Calculated properties

DFT-HSE06 predicts that the neutral Te self-interstitial in monoclinic Ag2Te3Mo3O16 in C2 (24-atom supercell, referenced to the pure elements) (remark: doubtful: it includes the strain energy of another functional's geometry) has a formation enthalpy of 3.57 eV.

optPBE-vdW gives orthorhombic Ag2H2F5 in Immm (remark: doubtful: it includes the strain energy of another functional's geometry) a ΔH_f of -1.35 eV/atom.

DFT-HSE06 gives a (110)-oriented cubic RuFeIrSi surface in F-43m (film 6.2 angstroms in thickness) a total magnetic moment per atom of 1.09 μB per atom.

DFT-HSE06 gives a (110)-oriented monoclinic K2PuCl6 surface in C2/m (film 17.6 angstroms in thickness) a maximum local spin moment of 4.248 Bohr magnetons.

MACE-MPA-0 (machine-learned potential) predicts that BaCo2Si2 in I4/mmm has a Voigt–Reuss–Hill shear modulus of 40.73 GPa, a modulus of elasticity (Hill average) of 104.4 GPa, an elastic stiffness constant C11 of 147.5 GPa, an elastic stiffness constant C12 of 35.74 GPa, an elastic stiffness constant C13 of 64.00 GPa and an elastic stiffness constant C33 of 98.29 GPa.

DFT-r2SCAN gives substitutional Co in diamond cubic Sn (1/32 substitution) a substitutional energy of 1.90 eV.

DFT-HSE06 predicts that a (101)-oriented tetragonal YNi2Cu4 surface in I4/mmm (film 3.8 angstroms in thickness) (remark: doubtful: it includes the strain energy of another functional's geometry) has a surface energy γ of 1.62 J/m2.

PBEsol+DMFT predicts that a (100)-oriented tetragonal WMo2O6 surface in P42/mnm (film 4.9 angstroms in thickness) has a long-time d-shell moment in the paramagnet (maximum over sites) of 0.402 Bohr magnetons, a largest instantaneous d-electron local moment of 1.672 Bohr magnetons and an effective mass enhancement of 1.406.

rev-vdW-DF2 gives RbTi5Se8 in C2/m an average DOS within approximately ±0.4 eV of the Fermi level of 0.710 states/eV per atom.

DFT-r2SCAN predicts that a (010)-oriented monoclinic InAl3P2As2 surface in Cm (film 8.0 angstroms in thickness) has an IP of 5.73 eV.

DFT (LDA) gives a neutral O vacancy in CaH2O2 in P-3m1 (45-atom cell, from the pure elements) (remark: doubtful: it includes the strain energy of another functional's geometry) a formation enthalpy of 4.61 eV.

DFT-HSE06 predicts that a neutral Pd vacancy in tetragonal Pd2Ge in I4/mmm (24-atom host supercell, Pd-rich regime) (remark: doubtful: it includes the strain energy of another functional's geometry) has a formation enthalpy of 1.83 eV.